Computed values

Calculations on stannite Cu2CdSiTe4 with HSE06, with r2SCAN's spin-orbit correction yield a theoretical band gap in the cell of 1.16 eV. Calculations on ordered W0.25Mo0.75Se2 in P-6m2 with HSE06, with r2SCAN's spin-orbit correction yield a theoretical band gap in the cell of 1.33 eV. With HSE06, with r2SCAN's spin-orbit correction, we obtain for YAsTe in Pnma a theoretical band gap in the cell of 0.53 eV. With HSE06, with r2SCAN's spin-orbit correction, we obtain for LaBi3S6 in P2_1/m (light: 520, lifetime: 1, gap: HSE06, bands: semilocal) a theoretical band gap in the cell of 1.30 eV. Calculations on Cs2Pt3Se4 in Fmmm (light: 520, lifetime: 1, gap: HSE06, bands: semilocal, shift: -0.17) with HSE06, with r2SCAN's spin-orbit correction and a shift set by hand (remark: with an input set by hand) yield a theoretical band gap in the cell of 2.07 eV. Calculations on Mg2ZnP2 in P3m1 with HSE06, without spin-orbit coupling yield a theoretical band gap in the cell of 1.65 eV. Calculations on Cd2Si2AsP3 in C2 with HSE06, with r2SCAN's spin-orbit correction yield a theoretical band gap in the cell of 1.90 eV. Calculations on erbium oxysulfide (Er2O2S) in P-3m1 with HSE06, without spin-orbit coupling (remark: 4f levels left out) yield a theoretical band gap in the cell of 4.13 eV. With HSE06, with r2SCAN's spin-orbit correction, we obtain for PtGeTe in P213 a theoretical band gap in the cell of 0.51 eV. With HSE06, with r2SCAN's spin-orbit correction, we obtain for Ga2AlTe3 in C2/m a theoretical band gap in the cell of 1.86 eV. With HSE06, with r2SCAN's spin-orbit correction, we obtain for ordered AuI1.5Br0.5 in P-1 a theoretical band gap in the cell of 0.81 eV. With HSE06, with r2SCAN's spin-orbit correction, we obtain for Sc3InS6 in I4_1/amd (light: lamp, lifetime: 1, gap: HSE06, bands: semilocal) a theoretical band gap in the cell of 1.81 eV.